Simulation summary

According to r2SCAN on HSE06 geometries, the H(i)-As(Ga) associate in zincblende GaAs (charge 0, spin 1/2, about C3v symmetry, nucleus: As with 3 Ga at 2.45 to 2.46 Å and 1 As at 2.52 Å, with the most spin, mean of 3 alike) (remark: this charge is never the stable one; the isotropic part lacks core polarization; in a test radical the isotropic part was over 25% off the all-electron value) has an isotropic ⁷⁵As hyperfine coupling a of 127 MHz and an axial ⁷⁵As hyperfine coupling b (A∥ = a + 2b) of 62.6 MHz.